monoclinic HfO₂ (P2₁/c, no. 14), defect pair of a sulfur atom occupying an oxygen lattice site and a tin atom occupying a hafnium lattice site, charge +2, on the O site with 3 Hf at 2.04 to 2.14 Å, atom: Sn with 6 O at 2.03 to 2.22 Å, part of the defect by r2SCAN ΔSCF (remark: such values missed their lab check, which had only other elements) → Sn 3d core-level binding energy shift relative to substitutional Sn on the Hf site in charge state 0 0.66 eV, initial-state contribution to the Sn 3d core-level shift relative to substitutional Sn on the Hf site in charge state 0 0.68 eV, final-state contribution to the Sn 3d core-level shift relative to Sn on the Hf site in charge state 0 -0.02 eV
c-Si, defect pair of a substitutional platinum impurity and a substitutional tin impurity, charge 0, atom: Sn with 3 Si at 2.56 Å and 1 Pt at 2.58 Å, part of the defect by PBEsol ΔSCF on r2SCAN geometries (remark: such values missed their lab check, which had only other elements; the ground state's spin is unsure; one k-point can split like atoms by about 0.3 eV; less sure, as charge may have moved towards the hole) → Sn 3d core-level binding energy shift relative to substitutional Sn on the Si site in charge state 0 0.18 eV
cubic InP (F-43m, no. 216), defect pair of a magnesium atom occupying an indium lattice site and a tin atom occupying an indium lattice site, charge 0, atom: Sn with 4 P at 2.50 to 2.53 Å, part of the defect by PBEsol ΔSCF on r2SCAN geometries (remark: such values missed their lab check, which had only other elements; one k-point can split like atoms by about 0.3 eV) → Sn 3d core-level binding energy shift relative to substitutional Sn on the In site in charge state +1 -0.26 eV